Within transition-state theory on r2SCAN+rVV10, the reaction O-H* + Ta(NtBu)(NMe2)3 → O-Ta(NtBu)(NMe2)2* + HNMe2 (Ta(NtBu)(NMe2)3 = (tert-butylimido)tris(dimethylamido)tantalum) at a full inhibitor layer of (dimethylamino)trimethylsilane (bound by SiMe3(NMe2) + H* → SiC3H9* + C2H7N; 2.8 per nm²) on OH-terminated amorphous SiO2 (4.1 OH nm⁻²) (1.45 nm² supercell, gas pressure 10 Pa) (remark: not checked against measurements; from a constrained structure, not a true saddle; one patch of a glass that a learned potential made; the slab has a lower form; with estimated vibrations) is found to have a lg(r_net / s⁻¹) per site, competing pathways excluded, T = 150 °C of -20.6, a lg(r_net / s⁻¹) per site, competing pathways excluded, T = 250 °C of -17.5 and a lg(r_net / s⁻¹) per site, competing pathways excluded, T = 350 °C of -15.3.